Calculated properties

crystal & functional & distance to the closest W atom at the energetically most favorable site [Å] & vertical distance above the outermost atom of the clean surface, at the minimum-energy site [Å] & QTAIM (Bader) charge at the minimum-energy site [e] & absolute value of the Hirshfeld-projected spin moment on the adatom, most stable site [Bohr magnetons] \\
\hline
isolated Mn adatom on W(110) under 3% biaxial compressive strain & r2SCAN+rVV10 & 2.60 & 2.09 & 0.34 & 4.26 \\